Calculated properties

Task: estimate the LDA result for a (001) slab of AgCl (thickness of about 11 Å, with substitution of the outermost Ag by Au).
Answer: density of states within about 0.2 eV of the Fermi level 0.153 states/eV per atom

Q: What does WC give for Mg3ZnCd2Te6 (Cm)?
A: The hole mass (harmonic mean over directions) is 0.255 m_e, the highest zone-centre vibration of the computed cell is 262.2 cm⁻¹ and the energy of mixing from MgCdTe2 and MgZnTe2 in the R3m structure is -1.780 meV/atom.

Q: What does LDA give for a substitutional Cd impurity at the Al site (site 1 of 2) in C14 Al2Zr (P63/mmc, no. 194) (sublattice concentration 1/24)?
A: The density of states within about 0.4 eV of the Fermi level is 0.412 states/eV per atom.

Q: What does PBEsol give for LuAsO4 (I41/amd) (remark: doubtful)?
A: The hole mass (harmonic mean over directions) is 3.317 m_e.